## Ba3SrNb2O9 in P63/mmc, +2% biaxial strain in the (0001) plane
PBE0@PBE results
calculated lowest direct bandgap: 5.898 eV

## Lu4CTe3 in Cmmm
SevenNet-0 (machine-learned potential) results
remark: without LO-TO splitting
highest optical phonon frequency at Γ: 451 cm-1

## Sc4GeSe3 in P2/c, -3% biaxial strain in the (001) plane, other dimensions held
r2SCAN results
calculated electronic band gap: 0.0 eV

## Ga2SnTe in I-42d, +3% uniaxial strain along [100], other dimensions held
PBEsol results
calculated electronic band gap: 0.0 eV

## SbGaO2Se in P4mm, +1.5% biaxial strain in the (001) plane
HSE06 results
calculated electronic band gap: 1.3 eV

## ScGaB2O6 in R-3
HSE06 results
remark: doubtful: it includes the strain energy of another functional's geometry
E_f: -2.7 eV/atom

## Hf2GaN in R3m
MACE-MPA-0 (machine-learned potential) results
E_f: -1.1 eV/atom

## Ba3As2S8 in P-3m1, +0.75% biaxial strain in the (0001) plane
BLYP results
directionally averaged hole effective mass (harmonic mean): 0.818 mₑ

## CaCu3O4 in Cmmm, -1% uniaxial strain along [010]
r2SCAN results
longest O–X distance (X = first-shell neighbor): 1.929 angstrom
avg. transverse strain εT: 0.265 %

## TiCoCu in Cmcm
vdW-DF-cx results
calculated electronic band gap: 0.0 eV

## SrNiSe3 in P63mc
r2SCAN results
ρ: 5.478 g/cm³
⟨dNN⟩: 2.589 angstrom
a-axis length: 6.569 angstrom
mean bond length between the Se site and its 2 nearest neighbours: 2.422 angstrom

## Ag2IrBr6 in Fm-3m
TPSS results
electronic DOS in a window of about ±0.2 eV centered on the Fermi energy: 0.708 states/eV per atom

## Ag3InAl2Se6 in I-4, at 4 GPa
r2SCAN results
a-axis length: 5.947 angstrom
lattice parameter c: 32.79 angstrom
ρ: 5.534 g/cm³
⟨dNN⟩: 2.434 angstrom
d_min(In–first shell): 2.558 angstrom
longest In–X distance (X = first-shell neighbor): 2.559 angstrom

## Ge7Si5 in Pm
HSE12s results
calculated lowest direct bandgap: 1.053 eV

## CdI2-type vanadium ditelluride
TM results
net spin moment: 0.4 μB/atom

## Mo4IrCoSi2 in P-4m2
v2-sregTM results
net spin moment: 0.2 μB/atom

## CoPtNi2Si4 in Pm
MS2 results
electronic DOS in a window of about ±0.2 eV centered on the Fermi energy: 0.260 states/eV per atom

## TaNb2Cr2N5 in Imm2
HSE12 results
net spin moment: 0.5 μB/atom

## Hf2NbGa2 in P4/mbm
PBEsol results
frequency of the lowest Γ-point optical mode (negative values denote imaginary frequencies): 73.40 cm-1

## UAuSb2 in P4/nmm
HSE06 results
remark: not the ground state
mean atomic volume: 25 Å^3/atom

## NbNi2Cu3Al2 in P3m1
SevenNet-0 (machine-learned potential) results
mean atomic volume: 13 Å^3/atom

## Ca3Ag4In2 in C2/m, +1.2% uniaxial strain along [100]
PBEsol results
electronic DOS in a window of about ±0.2 eV centered on the Fermi energy: 0.578 states/eV per atom
E_strain: 0.457 meV per atom
tension-positive uniaxial stress: 0.404 GPa

## Mn7S2Te5 in R3m, on the lattice of Zn7S2Te5
r2SCAN results
electronic DOS in a window of about ±0.4 eV centered on the Fermi energy: 0.278 states/eV per atom
spin polarization near the Fermi level: -57.47 %
highest spin magnetic moment among all atomic sites: 4.462 μ_B

## Cu2Nb2SeS5 in Cm
r2SCAN results
E_f: -0.8 eV/atom